First-principles data

| formula | space group | system | method | remark | result |
|---|---|---|---|---|---|
| Na2HgBr4 | Cmmm, No. 65 | neutral Hg-on-Na antisite defect (Hg_Na), supercell size: 28 atoms, reference: pure elements | DFT-LDA | doubtful | defect formation energy 3.54 eV |
| Ni2Cu7 | P-31m, No. 162 | neutral vacancy on the Cu sublattice (V_Cu) (next to 10 Cu and 2 Ni), supercell of 27 atoms, under nickel-rich conditions | DFT-LDA | doubtful: it includes the strain energy of another functional's geometry | defect formation energy 1.51 eV |
| (001) CoNi5 surface | P2/m, No. 10 | 18.0 Å thin film | vdW-DF-cx | - | workfunction 5.03 eV |
| (100) Au4Cu5Zn surface | C2/m, No. 12 | 13.4 Å thin film | GGA-PBEsol | doubtful | DOS within ~0.2 eV of EF 0.300 states/eV per atom |
| PuOF | P4/nmm | - | MS-B86bl | - | highest spin moment of any atom 5.015 μB |
| Zr3Se2Te4 | P-3m1 | Bi substituting for Se, 1 in 8 | r2SCAN meta-GGA | - | DOS within ~0.4 eV of EF 0.263 states/eV per atom |
| Cu2ZnSiS2Te2 | Fmm2, No. 42 | Se substituting for S (Se_S), 1-in-8 replacement | DFT-LDA | doubtful: it includes the strain energy of another functional's geometry | substitutional energy 0.42 eV |
| Rb4K2AsP | C2/m, No. 12 | - | HSE06 hybrid DFT | - | calculated density 2.738 g/cm^3; average distance from each atom to its closest neighbor 3.467 Å; unit-cell parameter a 23.82 Å; b lattice parameter 5.841 Å; unit-cell parameter c 10.13 Å; interaxial angle β in the conventional cell 115.2 deg |
| CaBi2S4 | R-3m, No. 166 | - | rVV10 | - | V/N 26.0 A^3/atom |
| K2LaO6I | Fm-3m | N substituting for O, 4.17% N | r2SCAN meta-GGA | - | M_tot per cell 1 μB; highest spin moment of any atom 0.636 μB |
| (100) K2TlBr3 surface | Immm, No. 71 | 9.3 Å thin film | r2SCAN meta-GGA | - | ionization potential (IP) 5.32 eV |
| Al3GaPSb3 | Pm, No. 6 | - | v2-sregTM | doubtful: the gap is so narrow that the bands may be crossed or inverted | calculated band gap Eg 0.09 eV |